[HSE12s] InTi5(010) (No. 65), d_slab = 12.5 Å: computed band gap = 0.0 eV
[MVS] CoCuAl2 (Fm-3m), (110) surface, 6.1 Å film: computed band gap = 0.0 eV
[M06-SX] Ag2BeCl4 (No. 121) (remark: doubtful: it relaxed to a cell whose proportions differ from the given one's by over 8%): computed band gap = 4.4 eV
[HSEsol] IrV2C(11-20) (No. 160), d_slab = 8.5 Å: computed band gap = 0.0 eV
[HSE06] V7Cr (I4/mmm): computed band gap = 0.0 eV
[rVV10] Sb6S4Se2Te3 (No. 8), sheet, number of layers: 2: computed band gap = 0.3 eV
[HSE06] AlRhRuSi(110) (No. 216), d_slab = 4.2 Å: computed band gap = 0.0 eV
[PBEsol] L12 Pd3Fe(311), d_slab = 3.5 Å: computed band gap = 0.0 eV [experiment: bulk Pd3Fe (Pm-3m): band gap 0 eV (a metal, no gap)]
[HSE06] NiNb2Ge2(100) (No. 12), d_slab = 8.6 Å: computed band gap = 0.0 eV
[HISS] Zr5In (Cmmm): computed band gap = 0.0 eV
[HSE06] LaCuIn (P-62m), (10-10) surface, 19.3 Å film: computed band gap = 0.0 eV
[HSEsol+SOC] Cd2In2O5 (R3m), (11-20) surface, 7.1 Å film: computed band gap = 1.9 eV
[r²SCAN] V3W2Al (P4/mmm): computed band gap = 0.0 eV
[revTPSS] Ru3Ta (No. 221): computed band gap = 0.0 eV
[r2SCAN+D3(BJ)] VMoTe4 (No. 8): computed band gap = 0.0 eV
[HSE12] Cs2TlAs (Amm2): computed band gap = 0.9 eV
[HSE06] AlCu2Ag(110) (No. 99), d_slab = 8.7 Å: computed band gap = 0.0 eV
[HSE06] CoFeMn2 (No. 119): computed band gap = 0.0 eV
[HSE06] UPtGa (P-62m): computed band gap = 0.0 eV [experiment: band gap 0 eV (ZrNiAl type, a metal, no gap)]
[r²SCAN] Y2Sc3 (I4/mmm), (110) surface, 9.5 Å film: computed band gap = 0.0 eV
[r2SCAN+rVV10] BiAuSr (No. 216): computed band gap = 0.0 eV
[r2SCAN+D4] HgZn2S3 (Cmc21): computed band gap = 1.3 eV
[HSE06] RuYSi(100) (No. 129), d_slab = 18.7 Å: computed band gap = 0.0 eV
[HSE06] Hf4NbN5 (I4/m), (001) surface, 9.0 Å film: computed band gap = 0.0 eV